AgInSeS (I2₁2₁2₁), S vacancy (VS)
functional: DD-RSH-CAM
remark: further charges may be stable
(+2/0) thermodynamic transition level above the valence band edge: 0.67 eV
(+2/0) thermodynamic transition level below the conduction band edge: 0.97 eV